Calculated properties

When Ti3N (space group R-3c) is calculated with PET-MAD-S 1.6 (machine-learned potential), the shear modulus (Hill average) is 77.95 GPa, the Young's modulus (Hill average) is 202.4 GPa, the elastic constant C11 is 260.9 GPa, the elastic constant C12 is 125.0 GPa, the elastic constant C13 is 105.3 GPa and the elastic constant C33 is 312.7 GPa.
When the (001) facet of potassium gold iodide KAuI4 (space group No. 14) (d_slab = 20.3 Å) is calculated with hybrid DFT (HSE06), the calculated band gap is 1.25 eV.
We ran rVV10 on a sheet of hafnium zirconium tantalum selenide HfZrTa2Se8 (space group No. 12) (2-layer slab) and found that its cleavage energy is 0.47 J/m².
We ran DFT (r2SCAN) on a Cd_In center in indium copper oxide InCu3O2 (space group No. 72) (x_Cd = 16.7%) and found that its density of states within about 0.4 eV of the Fermi level is 0.188 states/eV per atom.